First-principles data

PBEsol+U run on LiHfNO (Pmmn) finished: m_e* = 0.56 m0
HSE06+D3(BJ) run on ZrTiS4 (#164), under biaxial strain of -2.25% in the (0001) plane, other dimensions fixed finished: calculated energy band gap = 0.88 eV
PET-OMat-S+D3(BJ) (machine-learned potential) run on I8BrCl3 (#1) finished: E_form = -0.53 eV/atom
HSE06 run on TaNbSiGe (#25) finished: atomic volume = 16.3 Å3/atom